Calculated properties

rev-vdW-DF2 predicts that P at the Se position (P_Se) (next to 3 Ge) in monoclinic SnGe₃Se₃Te [Pm] (8.33% P-doped) has a lattice parameter a of 4.441 Å, a unit-cell edge length b of 3.994 Å, a cell parameter along the c axis of 11.40 Å, an average bond length at the dopant site (3 nearest neighbors) of 2.450 Å and a ΔV/V (per-atom volumes) of -1.797 %.

When Nb2O5 (phase not stated) is measured, the density is 4.47 g/cm³ (given as specific gravity). PBEsol predicts that R-niobium pentoxide [C2/m] has a lattice parameter a of 12.79 Å, a unit-cell edge length b of 3.809 Å, a cell parameter along the c axis of 3.971 Å, a mass density of 4.562 g/cm³, a mean nearest-neighbor separation of 1.842 Å and a conventional unit cell angle β of 90.74 °.

PBEsol gives rhombohedral InAlPSb [R3m] a lattice parameter a of 4.213 Å, a cell parameter along the c axis of 21.08 Å, a mass density of 4.527 g/cm³, a mean nearest-neighbor separation of 2.555 Å and a shortest interatomic distance of 2.509 Å.

PBE predicts that C at the N position (C_N) (site 2 of 6) in monoclinic GaAl₅N₆ [Cm] (1 of 18 replaced) has a lattice parameter a of 11.47 Å, a unit-cell edge length b of 3.164 Å, a cell parameter along the c axis of 7.459 Å, an average bond length at the dopant site (4 nearest neighbors) of 1.970 Å and a ΔV/V (per-atom volumes) of 0.940 %.